[DFT (r2SCAN)] coincidence interface of Si-terminated CoSi2(111) with Al-terminated α-Al2O3(0001), 7:4 coincidence cell, rotation angle 19.1°, Al₂O₃ strained by 4.5% and 4.5% (remark: not checked against measurements; an idealized interface; the partner is strained, as a thick film wouldn't be): work of cleaving inside the CoSi2, leaving its interfacial layer attached = 3.19 J/m²
[DFT (r2SCAN)] coincidence interface of Si-terminated CoSi2(111) with Ti(0001), 7:12 surface cells in registry, relative rotation 10.9°, titanium strained by -2.2% and -2.2% (remark: not checked against measurements; an idealized interface; the partner has distorted; the interface was relaxed in a higher electronic state; its electronic or magnetic state is unsure): work of cleaving inside the CoSi2, leaving its interfacial layer attached = 3.36 J/m²